Calculated properties

HSE06 run on In3GaAl2Sb6 (Cm), Cm order with 50% unlike pairs finished: enthalpy of formation = -0.24 eV per atom
HSE06 run on CoGe4 (P3121, #152) finished: enthalpy of formation = 0.11 eV per atom